compound  symmetry  system  method  remark  ionization potential [eV]
Sr2V2O7 (strontium pyrovanadate)  -  (110) slab, ≈12-Å-thick layer with the outermost O substituted by Se, indices in the ordered crystal's lattice basis  GGA-PBEsol  -  6.26
(001)-oriented KScTi2O6 surface  C2/c  d_slab = 11.7 Å  GGA-PBEsol  -  6.04
(010)-oriented CaZnAs surface  C2/m  d_slab = 6.3 Å  HSE  -  3.66
RhNbSe2Te2  Pm  2D sheet, layer count 1  rev-vdW-DF2  doubtful  5.25
(100)-oriented Pb5Se2Te3 surface  I4/mmm  d_slab = 8.9 Å  HSE12  -  5.07
(100)-oriented RbCl2 surface  I4/mmm  d_slab = 9.0 Å  HISS  -  7.20
(010)-oriented TiGeN2O surface  Cc  d_slab = 12.0 Å  r²SCAN  -  5.42
AlSiO3  -  (10-10) film, about 8 Å thick (on the ordered crystal's own axes), with S for the outermost O  HSE  -  6.39